Simulation summary

Within r²SCAN, monoclinic Cr2GaNaO8 (C2/m) is found to have a field gradient Vzz (Na) of -0.76 ×10²¹ V/m², a field gradient's asymmetry (Na) of 0.85, a quadrupole coupling size (Na) of 1.92 MHz, a highest NQR line (Na) of 1.07 MHz, a field gradient Vzz (Ga) of 1.02 ×10²¹ V/m² and a field gradient's asymmetry (Ga) of 0.22.
Within r2SCAN+rVV10, In2GeTe4 (I-42m) is found to have a field gradient Vzz (In) of -0.35 ×10²¹ V/m², a field gradient's asymmetry (In) of 0.00, a quadrupole coupling size (In) of 6.51 MHz, a highest NQR line (In) of 1.08 MHz, a field gradient Vzz (Ge) of -0.48 ×10²¹ V/m² and a field gradient's asymmetry (Ge) of 0.00.
Within r²SCAN, trigonal AlSrSiH (P3m1) is found to have a field gradient Vzz (Sr) of 2.48 ×10²¹ V/m², a field gradient's asymmetry (Sr) of 0.00, a quadrupole coupling size (Sr) of 18.3 MHz, a highest NQR line (Sr) of 3.05 MHz, a field gradient Vzz (Al) of 1.84 ×10²¹ V/m² and a field gradient's asymmetry (Al) of 0.00.
Within r²SCAN, orthorhombic CrZnN2 (Pna21) is found to have a field gradient Vzz (Zn) of -0.63 ×10²¹ V/m², a field gradient's asymmetry (Zn) of 0.42, a quadrupole coupling size (Zn) of 1.85 MHz, a highest NQR line (Zn) of 0.539 MHz, a field gradient Vzz (Cr) of 1.29 ×10²¹ V/m² and a field gradient's asymmetry (Cr) of 0.66.
vacancy-ordered double perovskite Cs2CrI6 (Fm-3m) was studied in r2SCAN+U+rVV10, where its field gradient Vzz (Cs) equals 0.00 ×10²¹ V/m², its field gradient Vzz (Cr) equals -0.03 ×10²¹ V/m², its field gradient Vzz (I) equals 24.0 ×10²¹ V/m², its field gradient's asymmetry (I) equals 0.00, its quadrupole coupling size (I) equals 400 MHz and its highest NQR line (I) equals 120 MHz.
Within r²SCAN, monoclinic Tl2K3O4 (C2/c) is found to have a field gradient Vzz (Tl) of -21.8 ×10²¹ V/m² and a field gradient's asymmetry (Tl) of 0.68.
Within r2SCAN+rVV10, cubic CuCs2SbBr6 (Fm-3m) is found to have a field gradient Vzz (Cs) of 0.00 ×10²¹ V/m², a field gradient Vzz (Cu) of 0.00 ×10²¹ V/m², a field gradient Vzz (Sb) of 0.00 ×10²¹ V/m², a field gradient Vzz (Br) of 32.1 ×10²¹ V/m², a field gradient's asymmetry (Br) of 0.00 and a quadrupole coupling size (Br) of 240 MHz.
hexagonal FeMnGe (P-62m) was studied in r²SCAN, where its field gradient Vzz (Mn) equals 2.80 ×10²¹ V/m², its field gradient's asymmetry (Mn) equals 0.93, its quadrupole coupling size (Mn) equals 22.4 MHz, its highest NQR line (Mn) equals 5.99 MHz, its field gradient Vzz (Fe) equals -1.76 ×10²¹ V/m² and its field gradient's asymmetry (Fe) equals 0.23.
C2H12O4S (P21/c) was studied in r2SCAN+rVV10, where its field gradient Vzz (S) equals -20.5 ×10²¹ V/m², its field gradient's asymmetry (S) equals 0.41, its quadrupole coupling size (S) equals 34.5 MHz and its highest NQR line (S) equals 17.7 MHz.
Within r²SCAN, tetragonal W10GeSi5 (I422) is found to have a field gradient Vzz (Ge) of 8.77 ×10²¹ V/m², a field gradient's asymmetry (Ge) of 0.00, a quadrupole coupling size (Ge) of 41.6 MHz and a highest NQR line (Ge) of 6.93 MHz.
Within r²SCAN, Y2Co5B4 (Fmmm) is found to have a field gradient Vzz (Y) of 10.0 ×10²¹ V/m², a field gradient's asymmetry (Y) of 0.87, a field gradient Vzz (B) of 0.65 ×10²¹ V/m², a field gradient's asymmetry (B) of 0.42, a quadrupole coupling size (B) of 0.634 MHz and a highest NQR line (B) of 0.326 MHz.
BaPdPtBi2 (P21/m) was studied in r2SCAN+rVV10, where its field gradient Vzz (Ba) equals 4.05 ×10²¹ V/m², its field gradient's asymmetry (Ba) equals 0.95, its quadrupole coupling size (Ba) equals 23.1 MHz, its highest NQR line (Ba) equals 13.2 MHz, its field gradient Vzz (Pd) equals -0.73 ×10²¹ V/m² and its field gradient's asymmetry (Pd) equals 0.71.